Simulation summary

At the optB86b-vdW on r2SCAN geometries level, Ta diffusing by the vacancy mechanism in hexagonal molybdenum phosphide in P-6m2, no. 187 (Mo-substitutional, in a pair with V_Mo, rich limits at Δμi = 0 or zero vacancy formation energy, whichever is reached first, without other compounds) (remark: the same calculation in r2SCAN missed its lab check; a structure wasn't relaxed in its final electronic state; diffusion in real samples may be far faster) shows an activation energy for diffusion including vacancy formation in the molybdenum-rich limit of 6.25 eV and an activation energy for diffusion including vacancy formation in the phosphorus-rich limit of 4.88 eV. According to RPBE on r2SCAN geometries, Li diffusing by the vacancy mechanism in cubic tungsten in Pm-3n, no. 223 (occupying the W lattice site, associated with a missing W atom) (remark: the same calculation in r2SCAN missed its lab check on differences between solutes) has an Ea for diffusion, equilibrium cv of 5.76 eV and a Q at fixed vacancy concentration of 2.30 eV.